First-principles data

Formula, System, Functional, Remark, Result
a-InGaZnO₄ at a low density of 4.75 g/cm³, "In atom (bonded to 6 O at 2.08 to 2.39 Å), sample 2, generated by quenching, no defect introduced", HSE06 on r²SCAN geometries, "such values missed their lab check, which had only other elements; a learned potential made the glass; the sign means little, as η is near 1", quadrupole coupling C_Q of ¹¹⁵In 311 MHz
"monolayer MoS2, after replacing 0.7 S per nm² by O", "reaction S(surface) + H2O(g) → O(surface) + H2S(g), 1.40 nm² cell", RPBE//r²SCAN+rVV10, not checked against measurements, mean reaction energy (from zero up to this coverage) 0.90 eV
gaseous CoMe(CO)3⁺, "doublet, cation of: tricarbonyl(methyl)cobalt", ωB97X-D3(BJ), -, Hirshfeld charge on the Co atom 0.28 e; Hirshfeld charge on the methyl ligand 0.03 e; least positive Hirshfeld charge on one carbonyl ligand 0.22 e; most positive Hirshfeld charge on one carbonyl ligand 0.23 e; Hirshfeld spin population on the Co atom 1.13; Hirshfeld spin population on the methyl ligand -0.10
"amorphous multicomponent oxide with In, Ga and Zn cations in a mole ratio of 1:2:1", "O atom (neighbours Ga at 1.90 Å (which has 4 O), Ga at 1.90 Å (4 O), Ga at 1.92 Å (3 O); 2.55 Å from the defect) at an O vacancy (charge +1; the missing O was bonded to 1 In, 1 Ga and 1 Zn; nearest metals Ga at 1.9 Å, Zn at 2.3 Å, In at 2.5 Å, Ga at 3.2 Å and Zn at 3.2 Å)", HSE06 on r²SCAN geometries, not checked against measurements; a learned potential made the glass; this form is never the stable one in HSE06, isotropic ¹⁷O hyperfine coupling -106 MHz; principal ¹⁷O hyperfine value (smallest in size) -96.0 MHz; principal ¹⁷O hyperfine value (middle in size) -96.0 MHz; principal ¹⁷O hyperfine value (largest in size) -125 MHz
atomic Cl on the bare (001) surface of monoclinic HfO₂, 0.95 adsorbates per nm², rev-vdW-DF2//r²SCAN+rVV10, "not checked against measurements; the surface is metastable, as it has a lower form; a bond of the surface opens", adsorption energy (negative if bound) -2.09 eV; adsorption energy (against half a free Cl2 molecule) -0.68 eV
gas-phase reaction SiF3(SH) → SiF3 + SH, -, CCSD(T)//PBE0-D3(BJ), not checked against measurements, bond dissociation enthalpy at 298 K 402.3 kJ/mol
H-terminated Si(100)-(2×1) (one H per dimer atom), "surface Si atom (bonded to H and 2 Si, and to Al of the adsorbate; 0.2 Å above the adsorbate-free surface's top heavy atom) beside reacted AlMe2(OiPr) (inserted into a surface Si-Si bond), adsorbate coverage of 0.85 per nm²", r²SCAN+rVV10, other products may be lower, bond length Si-H 1.51 Å; bond length Si-Si 2.35 Å; bond length Si-Al (to the adsorbate) 2.50 Å
amorphous MoO3 with 4.1 OH per nm² (a model of molybdenum's native oxide), "reaction O-H* + Hf(OtBu)4 → O-Hf(OtBu)3* + tBuOH (Hf(OtBu)4 = tetrakis(tert-butoxo)hafnium), 1.46 nm² cell", optB88-vdW//r²SCAN+rVV10, not checked against measurements; a structure isn't fully relaxed; one patch of a glass that a learned potential made, reaction energy (from the separated reactants to the separated products) -1.36 eV
acid hydrolysis of the In–N bond in the InN cluster model InCl₂(H₂O)-NH₂ by aqueous H₃O⁺, "3 additional explicit water molecules, 1 M etchant, hydrolysis", ωB97M-V/SMD//B3LYP-D4, this method missed its lab check; includes the metal's uptake of water; the metal may hold too few waters, "Gibbs energy of the reactant complex relative to the separated reactants (25 °C) -40.1 kJ/mol; Gibbs energy of the transition state relative to the separated reactants (In-N breaks and H transfer, 25 °C) 22.1 kJ/mol; Gibbs energy of the product complex relative to the separated reactants (25 °C) -13.1 kJ/mol"
reaction 21 AlH3(N(CH3)3)(g) + 2 RhF6(g) → Rh2Al9(s) + 12 AlF(g) + 21 N(CH3)3(g) + 63/2 H2(g), -, ωB97M(2) with measured sublimation enthalpies and rev-vdW-DF2's formation energy of the solid, the same calculation in ωB97M-V missed its lab check, reaction enthalpy at 298 K -21.15 eV
La in place of Hf paired with a vacancy of O at the 180° domain wall on (100) in polar orthorhombic (Pca21) HfO2, "with the tetragonal pattern kept and the polar layers in register, charge +1, defect at (0, 0, 0) and (0.25, -0.25, 0.25) of the non-polar parent's cell, 3-fold O site, one defect per 51 Å² of wall, wall moving with oxygen staying in its cation tetrahedron", PBEsol on r²SCAN+rVV10 geometries, not checked against measurements; depends on the cell's width, barrier for the same area of wall without the defect 0.321 eV
"amorphous SiO₂ after drying, with exposed, strained Si and a free OH coverage of 1.4 per nm²", "reaction PCl3 → PCl2* + Cl* (opening one of the surface's Si-O bonds), in-plane cell area 1.45 nm², pressure of the gas 10 Pa", transition-state theory on r²SCAN+rVV10, this method missed its lab check on sticking probabilities; one patch of a glass that a learned potential made; the slab has a lower form, "Arrhenius activation energy of the reaction from the adsorbed state (250 °C) 0.43 eV; log10 of the prefactor of the reaction from the adsorbed state in s⁻¹ (250 °C) 11.4; log10 of the rate constant of the reaction from the adsorbed state in s⁻¹ (250 °C) 7.3; log10 of the reverse rate constant in s⁻¹ (250 °C) -1.7; log10 of the forward rate per site in s⁻¹, ignoring the reverse reaction (250 °C) 0.2"